| Formula | Space group | Theory | Modulus of rigidity (Hill average) [GPa] | Hill-averaged Young's modulus [GPa] | Maximum zone-centre vibrational frequency of the computational cell [1/cm] | Enthalpy of mixing ΔH_mix from the R-3 end members NaSbO₃ and KSbO₃ [meV per atom] | Poisson's ratio (Voigt–Reuss–Hill average) | Longitudinal sound speed in the polycrystalline material [km/s] |
|---|---|---|---|---|---|---|---|---|
| KNaSb₂O₆ | R3, no. 146 | MACE-MPA-0 (machine-learned potential) | 30.10 | 75.36 | 633.8 | 19.1 | 0.252 | 4.524 |